Calculated properties

DFT-PBEsol predicts that SnPb₂CdS₄ (P4/mmm, tetragonal) (remark: doubtful: the cell and its end members may not have kept one structure) has an energy of mixing from Sn3CdS4 and Pb3CdS4 in the Pm-3m structure of 3.455 meV/atom.